DFT results

[Mn(C3H4N2)2(H2O)4]²⁺ complex in water, octahedral, sextet, ligand bound by 2 ring N, protonated at ring N ×2; ligand, in any protonation state: imidazole by ωB97M-V/SMD//B3LYP-D4 with no outer waters => lowest Wiberg bond order from Mn to the ligand's ring N 0.20, highest Wiberg bond order from Mn to the ligand's ring N 0.21, lowest Wiberg bond order from Mn to water 0.13, highest Wiberg bond order from Mn to water 0.14